Sc5HfIn2 in Pbam by DFT-r2SCAN => Js 0.27 T, spin polarisation at the Fermi level 41 %
Cs2LiTlCl6 in Fm-3m by DFT-r2SCAN => r²SCAN energy gap without spin-orbit interaction 2.07 eV